DFT results

- ZrTiN2 (P4/mmm), -0.5% biaxial strain in the (110) plane: DFT (PBE) DOS within ~0.2 eV of EF 0.402 states/eV per atom, Fermi-surface average of vF 7.529 10⁵ m/s, strain-induced change in total energy 1.061 meV atom⁻¹, half-trace of the in-plane stress tensor (compression negative) -3.196 GPa